When the gas-phase dissociative electron attachment e⁻ + TaCl2(OMe) → TaCl2 + OCH3⁻ is calculated with r2SCAN-D4//ωB97X-D3(BJ) (remark: not checked against measurements; a ground state's spin is unsure), the thermochemical onset at 0 K is 3.53 eV. When the gas-phase dissociative electron attachment e⁻ + HfCp(OH)2 → Hf(OH)2⁻ + Cp is calculated with ωB97M-V//ωB97X-D3(BJ) (remark: not checked against measurements), the thermochemical onset at 0 K is 4.04 eV. When the gas-phase dissociative ionization e⁻ + TeMeCl → TeCl⁺ + CH3 + 2 e⁻ is calculated with ωB97M-V//ωB97X-D3(BJ) (remark: not checked against measurements), the thermochemical onset at 0 K is 11.10 eV. When the gas-phase dissociative ionization e⁻ + Si(vinyl)4 → Si(vinyl)3⁺ + C2H3 + 2 e⁻ is calculated with PBE0-D3(BJ)//ωB97X-D3(BJ) (remark: not checked against measurements), the thermochemical onset at 0 K is 9.99 eV. We ran r2SCAN-D4//ωB97X-D3(BJ) on the gas-phase dissociative ionization e⁻ + SiMe2Br2 → SiMeBr2 + CH3⁺ + 2 e⁻ (remark: not checked against measurements) and found that its thermochemical onset at 0 K is 13.71 eV. We ran r2SCAN-D4//ωB97X-D3(BJ) on the gas-phase dissociative ionization e⁻ + Si(NMe2)3(OiPr) → Si(NMe2)3⁺ + OiPr + 2 e⁻ (remark: not checked against measurements) and found that its thermochemical onset at 0 K is 9.91 eV. When electron-impact cracking of Ga(O$_2$CH)$_2$ gas to Ga(O$_2$CH)⁺ + O$_2$CH + 2e⁻ is calculated with PBE0-D3(BJ)//ωB97X-D3(BJ) (remark: not checked against measurements), the thermochemical onset at 0 K is 11.50 eV. We ran CCSD(T)//ωB97X-D3(BJ) on the gas-phase dissociative electron attachment e⁻ + CH3CF=CH2 → CH3CCH2 + F⁻ (parent molecule: 2-fluoropropene) (remark: not checked against measurements) and found that its thermochemical onset at 0 K is 1.96 eV. When the gas-phase ion-pair formation e⁻ + WO(OMe)2 → WO(OMe)⁻ + OCH3⁺ (rearranged) + e⁻ is calculated with CCSD(T)//ωB97X-D3(BJ) (remark: not checked against measurements; a ground state's spin is unsure), the thermochemical onset at 0 K is 10.68 eV. We ran CCSD(T)//ωB97X-D3(BJ) on the electron-induced loss of a singly charged fluorine cation from gas-phase HfFCl leaving neutral HfCl and 2 free electrons (remark: not checked against measurements; spin-contaminated) and found that its thermochemical onset at 0 K is 24.12 eV. We ran r2SCAN-D4//ωB97X-D3(BJ) on the gas-phase dissociative electron attachment e⁻ + GaMe(NiPr2) → GaMe + NiPr2⁻ (remark: not checked against measurements) and found that its thermochemical onset at 0 K is 0.85 eV. We ran B2GP-PLYP-D3(BJ)//ωB97X-D3(BJ) on the gas-phase dissociative ionization e⁻ + AsH2(SiMe3) → AsH(SiMe3) + H⁺ + 2 e⁻ (remark: not checked against measurements) and found that its thermochemical onset at 0 K is 16.61 eV.